Compound  Case  Method  Remark  Result
freestanding (101)-oriented monoclinic HfO2 (P21/c) thin film with a thickness of 8 cation layers  bare  PBEsol on r2SCAN+rVV10 geometries  not checked against measurements  surface energy (mean of both faces) 1.76 J m-2; total energy relative to the bulk m-phase (P21/c) 561.3 meV per cation; magnitude of the vacuum-level offset between the two faces 0.01 eV
freestanding (-111)-oriented monoclinic Hf0.5Zr0.5O2 (P21/c) thin film with a thickness of 5 cation layers  Hf and Zr in alternate planes, with 2 H2O taken up on each face per 44 Å² cell  PBEsol on r2SCAN+rVV10 geometries  the same calculation in r2SCAN+rVV10 missed its lab check  surface energy (mean of both faces, relative to the crystal and free H2O at 0 K) 0.17 J m-2; mean H2O uptake energy per molecule, relative to the adsorbate-free film (negative if downhill) -1.315 eV
freestanding (101)-oriented tetragonal ZrO2 (P42/nmc) thin film with a thickness of 5 cation layers  indexed on a 3.6 × 3.6 × 5.2 Å cell, with 4 HF taken up on each face per 45 Å² cell  r2SCAN on r2SCAN+rVV10 geometries  not checked against measurements  surface energy (mean of both faces, relative to the crystal and free HF at 0 K) -1.02 J m-2; relative energy (references: bulk monoclinic P21/c and free HF, 0 K) -209.1 meV per cation; energy of the parent bulk crystal relative to the bulk monoclinic (P21/c) phase 79.8 meV per cation; mean HF uptake energy per molecule, relative to the adsorbate-free film (negative if downhill) -1.601 eV